Computed values

Crystal	Symmetry	System	Method	Result	observed
Cu3Sn(100) surface	Pmmn	film 8.7 angstroms in thickness	LDA	work function 4.7 eV	-
Cu2ClBr(010) surface	Pmc21	film 19.9 angstroms in thickness	PBEsol	mean distance to the nearest neighbour 2.310 Å; distance between the film's outermost nuclei 18.05 Å; shortest distance between two atoms 2.247 Å	-
fcc cobalt metal(111) surface	-	film 12.2 angstroms in thickness	MEAM (force field)	surface energy 1.9 J/m²	Co (Fm-3m): mean surface energy = 2.282 J/m² (high temperature, near melting point)
Y2Sc3N5	C2/m	-	PBEsol	volume 12 Å³ per atom	-